Formula & Symmetry & Functional & Calculated band gap [eV] \\
\hline
Hf2ZrSe6 & P-31m, no. 162 & r2SCAN & 0.8 \\